Simulation summary

Task: estimate the PBEsol+D3(BJ) result for InGaTe2S (Cm) (remark: doubtful: it includes the strain energy of another functional's geometry).
Answer: ΔH_mix relative to InGaS3 (Cmc21) and InGaTe3 (Cmc21) 49.82 meV atom⁻¹